We ran r2SCAN+rVV10 on a-HfO2–TiO2–SiO2 (59 mol% HfO2, 31 mol% TiO2, 10 mol% SiO2) (remark: a learned potential made the glass) and found that its clamped-ion relative permittivity is 4.42 and its static relative permittivity is 19.3.
We ran r2SCAN with HSE06's shift on amorphous Ge34Te50S16 (remark: a learned potential made the glass; this method failed a lab check: Tauc gap, between like materials) and found that its computed optical band gap E_g from the Tauc plot is 0.576 eV.
We ran r²SCAN on Co57Fe28B15 amorphous alloy (at.%) (remark: a learned potential made the glass; this method failed its lab check) and found that its lattice thermal conductivity at 300 K is 0.94 W m-1 K-1.
When a-H46Si54 (mass density 1.951 g cm⁻³) is calculated with r2SCAN+rVV10 (remark: a learned potential made the glass; this method failed its lab check; its conductivities tend to be low), the κ_AF at 600 K is 0.577 W m-1 K-1.
When Fe59Sc12B29 amorphous alloy (at.%) is calculated with r²SCAN (remark: a learned potential made the glass; this method failed its lab check), the lattice thermal conductivity at 300 K is 0.77 W m-1 K-1.
We ran r²SCAN on a-Zr72Ti18N10 (at.%) (remark: a learned potential made the glass; some cells are partly ordered; not converged) and found that its Seebeck coefficient at 300 K is 2.1 uV/K.
When Ni67Zr33 amorphous alloy (at.%) is calculated with r²SCAN (remark: a learned potential made the glass; some cells are partly ordered), the constant-volume specific heat (harmonic approximation, 100 K) is 0.228 kJ/(kg K), the constant-volume specific heat (harmonic approximation, 150 K) is 0.287 kJ/(kg K), the constant-volume specific heat (harmonic approximation, 200 K) is 0.315 kJ/(kg K), the constant-volume specific heat (harmonic approximation, 250 K) is 0.330 kJ/(kg K), the constant-volume specific heat (harmonic approximation, 300 K) is 0.338 kJ/(kg K) and the constant-volume specific heat (harmonic approximation, 400 K) is 0.347 kJ/(kg K).
When a-Si8As48Te18Se26 (at.%) is calculated with r2SCAN+rVV10 (remark: a learned potential made the glass; this method failed its lab check; its conductivities tend to be low), the κ_AF at 100 K is 0.121 W m-1 K-1, the κ_AF at 150 K is 0.127 W m-1 K-1, the κ_AF at 200 K is 0.129 W m-1 K-1, the κ_AF at 250 K is 0.131 W m-1 K-1, the κ_AF at 400 K is 0.132 W m-1 K-1 and the κ_AF at 500 K is 0.132 W m-1 K-1.